DFT results

Formula  Symmetry  System  Functional  Remark  Surface energy [J/m2]
Ga₂TeSe₂  I4₁md, no. 109  (110) face  r2SCAN+rVV10  may be polar  0.71
InGeS₃  P-31m, no. 162  (0001) face  r2SCAN meta-GGA  -  0.03